Calculated properties

HfPt2Se5Te (space group P3m1), +0.75% biaxial strain in the (0001) plane / r2SCAN+rVV10 (remark: doubtful: the average over energy may be far from the value at the Fermi level itself, and can even change the other way) / density of states N(E) averaged over approximately EF ± 0.2 eV 0.103 states/eV per atom
MgAl2B6 (space group P6/mmm) / HSE06 hybrid DFT / density of states N(E) averaged over approximately EF ± 0.2 eV 0.076 states/eV per atom
Tl2S (space group P-3m1), on the lattice of Tl2Se / DFT (PBEsol) / density of states N(E) averaged over approximately EF ± 0.2 eV 0.024 states/eV per atom / Hill-averaged shear modulus GH 9.24 GPa / Young's modulus (Voigt–Reuss–Hill average) 23.22 GPa / single-crystal elastic constant C11 35.74 GPa / single-crystal elastic constant C12 12.48 GPa / single-crystal elastic constant C13 11.79 GPa
Ca5Au4Pb (space group P4/mmm) / HSE06 hybrid DFT (remark: doubtful) / density of states N(E) averaged over approximately EF ± 0.2 eV 0.376 states/eV per atom
vanadium diselenide (space group R3m) / DFT-LDA / density of states N(E) averaged over approximately EF ± 0.2 eV 0.750 states/eV per atom / spin polarization P close to the Fermi level -19.45 % / largest on-site spin moment 0.772 μB
La6Pt2Au (space group P-31m) / vdW-DF3-opt1 / density of states N(E) averaged over approximately EF ± 0.2 eV 1.472 states/eV per atom
Zr2AlB (space group R-3m) / HSE06 hybrid DFT / density of states N(E) averaged over approximately EF ± 0.2 eV 0.467 states/eV per atom / Fermi-surface average of vF 4.622 10⁵ m/s
Hg2ZnTe3 (space group Immm), on the lattice of Cd2ZnTe3 / AM05 / density of states N(E) averaged over approximately EF ± 0.2 eV 0.564 states/eV per atom